DFT results

Within r2SCAN+U, Co<sub>2</sub>Mn<sub>3</sub>Fe(PO<sub>4</sub>)<sub>6</sub> in No. 1 is found to have a modulus of rigidity (G) of 46.3 GPa, an E of 126 GPa, a Poisson coefficient of 0.36, a density of 3.58 g/cc, an incompressibility K of 147 GPa and a Ranganathan–Ostoja-Starzewski anisotropy index of 2.3.
Within r2SCAN, DyNiGe in No. 62 is found to have a modulus of rigidity (G) of 63.6 GPa, an E of 161 GPa, a Poisson coefficient of 0.27, a density of 9.31 g/cc, an incompressibility K of 113 GPa and a Ranganathan–Ostoja-Starzewski anisotropy index of 0.22.
Within r2SCAN, TaV2C in Cmcm is found to have a modulus of rigidity (G) of 164 GPa, an E of 410 GPa, a Poisson coefficient of 0.25, a density of 10.4 g/cc, an incompressibility K of 270 GPa and a Ranganathan–Ostoja-Starzewski anisotropy index of 0.11.
As measured, PbTiO3 (P4mm) has a Young's modulus of 81 GPa (298 K). As measured, PbTiO3 (tetragonal perovskite, P4mm) has a Poisson's ratio of 0.2 and a bulk modulus of 88 GPa (single crystal, Brillouin light scattering). As measured, PbTiO3 (tetragonal, P4mm) has a density of 7.95 g/cm³ (single crystal, 293 K). Within r2SCAN+rVV10, PbTiO<sub>3</sub> in No. 11 is found to have a modulus of rigidity (G) of 30.1 GPa, an E of 77.5 GPa, a Poisson coefficient of 0.29, a density of 7.24 g/cc, an incompressibility K of 39.2 GPa and a Ranganathan–Ostoja-Starzewski anisotropy index of 8.1.
In experiments on Y6WO12 (Fm-3m), the density is 6000 kg/m³. Within r2SCAN, Y6WO12 in R-3 is found to have a modulus of rigidity (G) of 73.3 GPa, an E of 190 GPa, a Poisson coefficient of 0.30, a density of 5.89 g/cc, an incompressibility K of 156 GPa and a Ranganathan–Ostoja-Starzewski anisotropy index of 0.17.
Ti<sub>6</sub>Sn<sub>2</sub>Si in No. 189 was studied in r2SCAN, where its modulus of rigidity (G) equals 62.9 GPa, its E equals 161 GPa, its Poisson coefficient equals 0.28, its density equals 5.70 g/cc, its incompressibility K equals 120 GPa and its Ranganathan–Ostoja-Starzewski anisotropy index equals 0.39.
Sr<sub>2</sub>Te<sub>2</sub>S<sub>5</sub> in No. 2 was studied in r2SCAN+rVV10, where its modulus of rigidity (G) equals 13.2 GPa, its E equals 34.8 GPa, its Poisson coefficient equals 0.32, its density equals 3.97 g/cc, its incompressibility K equals 30.2 GPa and its Ranganathan–Ostoja-Starzewski anisotropy index equals 3.6.
Sc2Pt2Al3Si in Cm was studied in r2SCAN, where its modulus of rigidity (G) equals 73.9 GPa, its E equals 187 GPa, its Poisson coefficient equals 0.27, its density equals 7.30 g/cc, its incompressibility K equals 133 GPa and its Ranganathan–Ostoja-Starzewski anisotropy index equals 0.47.
Heusler LaAu<sub>2</sub>In in No. 225 was studied in r2SCAN, where its modulus of rigidity (G) equals 11.0 GPa, its E equals 31.6 GPa, its Poisson coefficient equals 0.44, its density equals 11.5 g/cc, its incompressibility K equals 83.3 GPa and its Ranganathan–Ostoja-Starzewski anisotropy index equals 1.4.
Within r2SCAN, Sr<sub>3</sub>Al<sub>5</sub> in No. 194 is found to have a modulus of rigidity (G) of 30.4 GPa, an E of 73.6 GPa, a Poisson coefficient of 0.21, a density of 3.13 g/cc, an incompressibility K of 42.6 GPa and a Ranganathan–Ostoja-Starzewski anisotropy index of 0.13.
Within r2SCAN, Zr<sub>3</sub>Ti<sub>2</sub>Si<sub>3</sub> in No. 193 is found to have a modulus of rigidity (G) of 97.1 GPa, an E of 236 GPa, a Poisson coefficient of 0.22, a density of 5.37 g/cc, an incompressibility K of 138 GPa and a Ranganathan–Ostoja-Starzewski anisotropy index of 0.16.
Within r2SCAN, Ti<sub>3</sub>Zn<sub>2</sub>O in No. 213 is found to have a modulus of rigidity (G) of 102 GPa, an E of 249 GPa, a Poisson coefficient of 0.22, a density of 6.11 g/cc, an incompressibility K of 150 GPa and a Ranganathan–Ostoja-Starzewski anisotropy index of 0.01.
SrNi5P2 in Immm was studied in r2SCAN, where its modulus of rigidity (G) equals 62.1 GPa, its E equals 159 GPa, its Poisson coefficient equals 0.28, its density equals 6.77 g/cc, its incompressibility K equals 121 GPa and its Ranganathan–Ostoja-Starzewski anisotropy index equals 0.81.
Within r2SCAN+rVV10, BaScBi<sub>2</sub> in No. 12 is found to have a modulus of rigidity (G) of 18.9 GPa, an E of 48.7 GPa, a Poisson coefficient of 0.29, a density of 6.98 g/cc, an incompressibility K of 37.9 GPa and a Ranganathan–Ostoja-Starzewski anisotropy index of 0.72.
Ba2HgS5 in Pnma was studied in r2SCAN+rVV10, where its modulus of rigidity (G) equals 18.5 GPa, its E equals 47.6 GPa, its Poisson coefficient equals 0.29, its density equals 4.82 g/cc, its incompressibility K equals 35.8 GPa and its Ranganathan–Ostoja-Starzewski anisotropy index equals 0.40.
Cs2MnO4 in Pnma was studied in r2SCAN+U, where its modulus of rigidity (G) equals 12.2 GPa, its E equals 31.6 GPa, its Poisson coefficient equals 0.29, its density equals 4.32 g/cc, its incompressibility K equals 25.7 GPa and its Ranganathan–Ostoja-Starzewski anisotropy index equals 0.02.
Ca2IrB in R3m was studied in r2SCAN+rVV10, where its modulus of rigidity (G) equals 19.3 GPa, its E equals 52.2 GPa, its Poisson coefficient equals 0.35, its density equals 5.26 g/cc, its incompressibility K equals 56.0 GPa and its Ranganathan–Ostoja-Starzewski anisotropy index equals 4.4.
Within r2SCAN, NbRhPt in Cmcm is found to have a modulus of rigidity (G) of 94.5 GPa, an E of 251 GPa, a Poisson coefficient of 0.33, a density of 14 g/cc, an incompressibility K of 244 GPa and a Ranganathan–Ostoja-Starzewski anisotropy index of 0.82.
Within r2SCAN, Mn<sub>17</sub>S<sub>18</sub> in No. 166 is found to have a modulus of rigidity (G) of 25.8 GPa, an E of 69.3 GPa, a Poisson coefficient of 0.34, a density of 4.18 g/cc, an incompressibility K of 73.1 GPa and a Ranganathan–Ostoja-Starzewski anisotropy index of 1.5.
Within r2SCAN+rVV10, C<sub>10</sub>H<sub>18</sub>CaO<sub>5</sub> in No. 2 is found to have a modulus of rigidity (G) of 9.8 GPa, an E of 25.8 GPa, a Poisson coefficient of 0.32, a density of 1.49 g/cc, an incompressibility K of 12.0 GPa and a Ranganathan–Ostoja-Starzewski anisotropy index of 20.
Within r2SCAN+rVV10, PdPtTe<sub>3</sub> in No. 166 is found to have a modulus of rigidity (G) of 34.2 GPa, an E of 87.3 GPa, a Poisson coefficient of 0.27, a density of 9.55 g/cc, an incompressibility K of 57.1 GPa and a Ranganathan–Ostoja-Starzewski anisotropy index of 2.0.
ScTa<sub>2</sub>C<sub>2</sub> in No. 15 was studied in r2SCAN, where its modulus of rigidity (G) equals 105 GPa, its E equals 268 GPa, its Poisson coefficient equals 0.28, its density equals 10.5 g/cc, its incompressibility K equals 203 GPa and its Ranganathan–Ostoja-Starzewski anisotropy index equals 0.95.
Mn<sub>3</sub>FeAsP<sub>3</sub> in No. 6 was studied in r2SCAN, where its modulus of rigidity (G) equals 99.3 GPa, its E equals 220 GPa, its Poisson coefficient equals 0.11, its density equals 6.26 g/cc, its incompressibility K equals 91.0 GPa and its Ranganathan–Ostoja-Starzewski anisotropy index equals 0.39.
Within r2SCAN, CaFePN in P4/nmm is found to have a modulus of rigidity (G) of 81.6 GPa, an E of 204 GPa, a Poisson coefficient of 0.25, a density of 4.35 g/cc, an incompressibility K of 136 GPa and a Ranganathan–Ostoja-Starzewski anisotropy index of 0.11.
Within r2SCAN, Fe<sub>8</sub>Cu in No. 139 is found to have a modulus of rigidity (G) of 50.9 GPa, an E of 139 GPa, a Poisson coefficient of 0.37, a density of 8.00 g/cc, an incompressibility K of 171 GPa and a Ranganathan–Ostoja-Starzewski anisotropy index of 5.8.
Within r2SCAN, SrIn2Al2 in I4/mmm is found to have a modulus of rigidity (G) of 24.8 GPa, an E of 63.9 GPa, a Poisson coefficient of 0.29, a density of 4.84 g/cc, an incompressibility K of 49.5 GPa and a Ranganathan–Ostoja-Starzewski anisotropy index of 0.70.
Zr<sub>8</sub>Rh<sub>3</sub>Cu in No. 123 was studied in r2SCAN, where its modulus of rigidity (G) equals 51.9 GPa, its E equals 138 GPa, its Poisson coefficient equals 0.33, its density equals 7.88 g/cc, its incompressibility K equals 132 GPa and its Ranganathan–Ostoja-Starzewski anisotropy index equals 0.13.
PrRe<sub>4</sub>Si<sub>2</sub> in No. 65 was studied in r2SCAN, where its modulus of rigidity (G) equals 118 GPa, its E equals 290 GPa, its Poisson coefficient equals 0.23, its density equals 13 g/cc, its incompressibility K equals 177 GPa and its Ranganathan–Ostoja-Starzewski anisotropy index equals 0.35.
Ca3RhSi3 in Cmcm was studied in r2SCAN, where its modulus of rigidity (G) equals 46.7 GPa, its E equals 116 GPa, its Poisson coefficient equals 0.24, its density equals 3.47 g/cc, its incompressibility K equals 73.5 GPa and its Ranganathan–Ostoja-Starzewski anisotropy index equals 0.37.
Within r2SCAN, Sc<sub>4</sub>MgZnAl<sub>2</sub> in No. 166 is found to have a modulus of rigidity (G) of 49.8 GPa, an E of 122 GPa, a Poisson coefficient of 0.23, a density of 3.38 g/cc, an incompressibility K of 74.4 GPa and a Ranganathan–Ostoja-Starzewski anisotropy index of 2.2.
Within r2SCAN, AlSiP in P3m1 is found to have a modulus of rigidity (G) of 56.0 GPa, an E of 139 GPa, a Poisson coefficient of 0.24, a density of 2.32 g/cc, an incompressibility K of 90.6 GPa and a Ranganathan–Ostoja-Starzewski anisotropy index of 0.41.
Within r2SCAN, Pt<sub>2</sub>HfO<sub>6</sub> in No. 162 is found to have a modulus of rigidity (G) of 99.5 GPa, an E of 261 GPa, a Poisson coefficient of 0.31, a density of 10.8 g/cc, an incompressibility K of 218 GPa and a Ranganathan–Ostoja-Starzewski anisotropy index of 1.2.